r2SCAN run on NpKB12 in Fm-3m finished: R(450 nm) = 33 %, R(550 nm) = 32 %, R(633 nm) = 28 %, R(650 nm) = 28 %